Calculated properties

1. Co$_{2}$Pt$_{8}$ZnCd in I4/mmm, #139, 15 GPa: MVS net spin moment 0.50 μB per atom
2. Fe$_{2}$Co$_{3}$Si in P$\bar{3}$m1, #164: rSCAN net spin moment 1.81 μB per atom